Simulation summary

Task: estimate the DFT-LDA result for HgCd2STe2 (Cm, #8).
Answer: formation energy per atom -0.37 eV per atom

Q: What does DFT (PBEsol) give for InAl4Sb4P (Cm, #8)?
A: The V/N is 28.0 A^3/atom.

Q: What does r2SCAN+D3(BJ) give for HfTe (P4/nmm)?
A: The length of lattice vector a is 3.701 Å, the lattice parameter c is 7.198 Å, the calculated density is 10.31 g/cm3, the mean NN distance is 2.926 Å and the mean nearest-neighbour (NN) distance of tellurium for a coordination number of 5 is 2.947 Å.

Task: estimate the r2SCAN meta-GGA result for CdZn2Ga (P4/mmm).
Answer: formation energy per atom 0.12 eV per atom